Compound; System; Functional; Remark; Result
low-density amorphous InGaZnO₄ (4.75 g/cm³); Zn atom (bonded to 4 O at 1.86 to 2.13 Å), pristine, quenched model 5; HSE06 on r2SCAN geometries; "such values missed their lab check; a learned potential made the glass"; C_Q (e²qQ/h) of ⁶⁷Zn -41.8 MHz
amorphous InZnO_x (In/Zn = 1/3); "Zn atom (neighbours O at 1.94, 1.98 and 2.01 Å; H at 1.64 Å; nearest metal Zn at 2.90 Å; 1.64 Å from the defect) at an O vacancy holding one H (charge +1; as H on metal; the missing O was bonded to 2 In and 1 Zn; nearest metals Zn at 1.8 Å, In at 2.1 Å, Zn at 2.7 Å, In at 2.7 Å and Zn at 2.9 Å)"; HSE06 on r2SCAN geometries; "such values missed their lab check; a learned potential made the glass; includes a lasting rearrangement of the glass; the sign means little, as η is near 1"; "C_Q (e²qQ/h) of ⁶⁷Zn 13.6 MHz; EFG tensor asymmetry 0.94"